| crystal | case | method | remark | electron optical effective mass [m₀] | unscreened free-carrier plasma energy [eV] |
|---|---|---|---|---|---|
| InSb (F-43m) with S on 3.12% of the Sb sites (4.5×10²⁰ cm⁻³) | periodic array of neutral dopants, at the undoped r2SCAN+rVV10 lattice, no spin-orbit coupling | TASK on r²SCAN geometries | the same calculation in HSE06 missed its lab check; the sampled k-points may miss some valleys | 0.218 | 1.69 |